First-principles data

| formula | symmetry | method | refractive index n (PBEsol) | birefringence at the GGA-PBEsol level |
|---|---|---|---|---|
| Cl7Pb2Tl | C2/m | PBEsol, on the structure from r2SCAN+rVV10, of the electrons alone, at long wavelengths | 2.177 | 0.261 |